When Fe2Ru9Au in P4/mmm is calculated with DFT-PBEsol, the magnetic moment is 0.08 μB per atom.
When Co1 Pt7 in Fm3̄m is calculated with HISS (remark: doubtful), the magnetic moment is 0.67 μB per atom.
When C1 Fe6 N2 in P3̄1m is calculated with DFT-PBEsol, the magnetic moment is 0.94 μB per atom.
When Cr1 Nb1 O3 in R3̄c is calculated with v2-sregTM, the magnetic moment is 0.98 μB per atom.